First-principles data

1. VO2F [P21/m]: r2SCAN+rVV10 formation energy -2.66 eV per atom